Calculated properties

Crystal  Space group  Case  Functional  Remark  Result  measured
HfAu3S4  P-43m  -  mBEEF  -  density of states within about 0.2 eV of the Fermi level 0.862 states/eV per atom  -
Al5Si  P-62m  -  WC  -  density of states within about 0.2 eV of the Fermi level 0.452 states/eV per atom  -
TaZrWMo  P4mm  -  PET-OMat-S (machine-learned potential)  without LO-TO splitting  highest zone-center phonon frequency 214 cm-1  -
Ga4Al3N7  R3m  -  DFT-PBEsol  -  volume 11.0 Å³/atom  -
Sr2ScNbO6  Fm-3m  in the unit cell of Sr2AlNbO6  DFT-PBEsol  doubtful: two programs disagree under PBEsol  static dielectric constant 93.1  -
AuAl  Pnma  -  PET-OMat-S (machine-learned potential)  without LO-TO splitting  highest zone-center phonon frequency 326 cm-1  -
LiBSe2  I-42d  under 1.5 GPa  BLYP  -  computed band gap 2.39 eV  -
In2Al2P3As  P-4m2  +3% strain along the [110] axis, no transverse cell relaxation  GFN1-xTB (tight binding)  -  lowest optical phonon at the zone centre (negative if imaginary) 37.53 cm⁻¹  -
Sn2CN4  Aea2  -  DFT (r2SCAN)  -  formation energy 0.25 eV/atom  -
LaScS2  R3m  -  DFT (r2SCAN)  doubtful  mean Fermi velocity 3.474 10⁵ m/s  -
ZnTe  F-43m  +3% shear strain between [110] and [001]  DFT-PBEsol  -  lowest optical phonon at the zone centre (negative if imaginary) 179.2 cm⁻¹  -
Ge4Si3C  Pm  -  DFT (r2SCAN)  -  mean distance from Si to its nearest neighbour 2.147 Å  -
MoW3N4  Amm2  -  PBEsol+DMFT  -  largest lasting moment of a d shell in the paramagnet 0.096 μB; largest instantaneous moment of a d shell 1.709 μB; mass enhancement of the quasiparticles 1.042  -
Rb2HgF6  Fm-3m  -  DFT-PBEsol  doubtful: a missing or small moment may come from starting with too little spin, or none  density of states within about 0.2 eV of the Fermi level 0.991 states/eV per atom  -
zinc nitride  P63/mmc  -  MACE-MPA-0 (machine-learned potential)  -  volume 12.1 Å³/atom  -
La4PAsSb2  P2/m  +1% uniaxial strain along [001]  r2SCAN+D3(BJ)-ATM+SOC  -  density of states within about 0.2 eV of the Fermi level 0.084 states/eV per atom  -
CaAsN  P21/m  -  PET-OMAD-S (machine-learned potential)  -  shear modulus (Hill average) 37.62 GPa; Young's modulus (Hill average) 94.20 GPa; Poisson's ratio (Hill average) 0.252; longitudinal speed of sound in a polycrystal 5.348 km/s; transverse speed of sound in a polycrystal 3.080 km/s; elastic Debye temperature 388.5 K  -
GeSn2S2Se4  P3m1  -  r2SCAN+rVV10  doubtful: the gap is so narrow that the bands may be inverted  hole mass (harmonic mean over directions) 0.555 m_e  -
antiperovskite Gd3AlC  -  -3.6% equibiaxial strain in (001), other strain components zero  DFT-PBEsol  -  net magnetic moment 4.23 μB/atom  -
B-tantalum pentoxide  -  -1.5% equibiaxial strain in (001), other strain components zero  r2SCAN+SOC  -  energy relative to the unstrained cell 6.470 meV/atom; mean in-plane stress, positive in tension -5.940 GPa  -
ZnCdGa4O8  F-43m  -  GFN1-xTB (tight binding)  -  bulk modulus 87 GPa  -
CsRbSn2O3  R-3m  ε_biax = -1.6% in the (10-10) plane  DFT (r2SCAN)  -  volume 24.4 Å³/atom  -
TaAs  I41md  +1% uniaxial strain along [001]  DFT (r2SCAN)  -  volume 17.4 Å³/atom  -
InGaPAs  R3m  -  DFT (r2SCAN)  -  lowest optical phonon at the zone centre (negative if imaginary) 43.57 cm⁻¹  -
Al2SSe2  I41md  -  r2SCAN+D4  -  hole mass (harmonic mean over directions) 0.557 m_e  -
monoclinic copper germanium sulfide  -  [001] axis strained uniaxially by -0.8%  PET-MAD-S 1.6 (machine-learned potential)  -  volume 18.2 Å³/atom  -
InAl2N3  I-4m2  ε_biax = +0.5% in the (001) plane  MACE-MPA-0 (machine-learned potential)  -  energy relative to the unstrained cell 0.381 meV/atom; mean in-plane stress, positive in tension 0.996 GPa  -
ferroelectric orthorhombic hafnium oxide  -  [010] axis strained uniaxially by -3%  PET-MAD-S 1.6 (machine-learned potential)  -  mean lattice thermal conductivity at 300 K 11.82 W/(m K); mean lattice thermal conductivity at 300 K with a single isotope of each element 11.86 W/(m K)  unstrained HfO2 (phase not stated): thermal conductivity = 1.67 W/(m K) (311 K)
In6P2AsSb3  P3m1  -  DFT-PBEsol  -  lowest optical phonon at the zone centre (negative if imaginary) 23.83 cm⁻¹  -
BaCdO2  R-3m  -  mBJ  -  computed band gap 3.28 eV  -
Zr6CuSi2  P-62m  -  DFT (r2SCAN)  -  density 6.273 g/cm³; mean distance to the nearest neighbour 2.773 Å; lattice constant a 7.478 Å; lattice constant c 3.646 Å; mean distance from the Cu site to its 6 nearest neighbours 2.652 Å  -
PbCdS2  R-3m  -  DFT (r2SCAN)  -  computed band gap 1.20 eV  -